Simulation summary

Formula  Theory  Result
Bi(0001) on NaTaO3(001) (orthorhombic perovskite structure)  r2SCAN+rVV10 with HSE06 band edges  n-type barrier height 0.221 eV
Tl in Cu at 600 K  r2SCAN  ΔG_seg (bulk → GB) -0.718 eV; segregation energy at the most favorable site -1.13 eV; solute misfit volume 12.2 Å³